Computed values

r2SCAN meta-GGA gives Mg-substituted InAlP2 (P-4m2, 3.12% of Al atoms replaced, dopant density 3.4×10²⁰ cm⁻³) (periodically doped ordered alloy, neutral impurities, r2SCAN cell parameters from before doping, excluding SOC) (remark: not checked against measurements) a Fermi level position below the VBM in a rigid-band model of the undoped host with the same number of holes of 0.151 eV and a density of states at the Fermi energy for a rigid-band model of the pristine host with equal hole density of 4.2e+21 per eV per cm³.